DFT results

formula & symmetry & system & method & result \\
\hline
Li13Mn17O40 & P-1, No. 2 & - & r2SCAN+U & average volume per atom 10 Å3/atom \\
TaRhCu & Imm2 & (013) surface & DFT (r2SCAN) & surface energy per unit area 2.5 J/m2 \\
Sr2Be2Si15 & R3, No. 146 & - & DFT (r2SCAN) & modulus of elasticity in shear 57.1 GPa; Young modulus 137 GPa \\
YNiHfN3 & Pnma, No. 62 & - & DFT (r2SCAN) & net spin moment 0.0 μB/atom \\